The reaction Mg(C2H5)* + F* + Zn(C2H5)2(g) → Mg(C2H5)2* + ZnF(C2H5)(g) at a top Mg atom (originally bonded to 5 F) on MgF$_{2}$ surface with (110) orientation (1.58 nm² supercell) was studied in rev-vdW-DF2//r2SCAN+rVV10 (remark: not checked against measurements), where its reaction energy of ligand uptake equals 2.53 eV.

The carbon-hafnium pair (C$_{\mathrm{Si}}$–Hf$_{\mathrm{Si}}$) in β-Si$_{3}$N$_{4}$ (charge +1, spin 1/2, about C1 symmetry, nucleus: Si with 4 N at 1.73 Å, 1.73 Å from the atom with the most spin) was studied in DFT-HSE06, where its site spin magnetisation (Voronoi-cell integration) equals 0.008 electrons, its local s-channel spin population (PAW-sphere projection) equals -0.003 electrons, its p-projected spin magnetization within the atom's PAW sphere equals -0.006 electrons and its d-orbital spin population in the atom's PAW sphere equals 0.009 electrons.

Within DFT-HSE06, a dangling bond of Ge3≡Ge• type near the Ge(001)/HfO$_{2}$ interface (0.6 Å into the Ge from interface 1, the upper (001) face of Ge against HfO2, total charge +1, reaction: Ge-H → bare Ge + H in a nearby bond) (remark: one path at one site in one model; an end point may not be fully relaxed; may include a change elsewhere in the stack; not checked against measurements) is found to have a ΔE$_{FS}$ vs. neutral passivated site and a hole at the Ge valence band maximum of 1.41 eV.

Within TASK on r2SCAN+rVV10 geometries, 2H-MoS$_{2}$:Re (P63/mmc, [Re] = 7.7×10²⁰ cm⁻³, 4.17% of Mo sites) (bulk layered material, ordered neutral dopants, lattice constants fixed at pristine r2SCAN+rVV10 values, SOC neglected) (remark: not checked against measurements) is found to have a valence-band shift ΔE$_{v}$ relative to the undoped crystal, aligned at the host cores of -0.037 eV, a Bloch spectral weight of the VB edge of 99 %, a Re character of the VBM of 2.4 %, a CBM energy of the doped crystal relative to the pristine CBM, after alignment at the host cores of -0.048 eV, a Bloch character retained by the conduction band edge of 96 % and a Re share of the CB edge of 8.0 %.